1. Al, (0001) film, ≈12-Å-thick layer: GGA-PBEsol vacuum work function 4.18 eV
2. TaNbSe2Te2 (P-6m2): PBE+D3(BJ) unit-cell parameter a 3.511 Å, lattice parameter c 13.10 Å
3. gallium indium antimonide (GaInSb2) (P3m1), (11-20) surface plane, 6.8 Å slab: GGA-PBE EA 4.33 eV
4. PdNi intermetallic (Pmmn), (100) surface plane, 8.1 Å slab: vdW-DF-cx vacuum work function 4.48 eV